## monoclinic Al₆Ti₄WMo in Cm
LAK results
remark: doubtful: it includes the strain energy of another functional's geometry
enthalpy of mixing ΔH_mix from the Amm2 end members WTi₂Al₃ and MoTi₂Al₃: 0.065 meV per atom